Simulation summary

Compound; Space group; Functional; Remark; Highest spin magnetic moment among all atomic sites [μB]
WMo₂VTe₈; P3m1; BEEF-vdW; -; 0.996
SrRuIrO₆; P312; r2SCAN+D3(BJ); doubtful; 1.428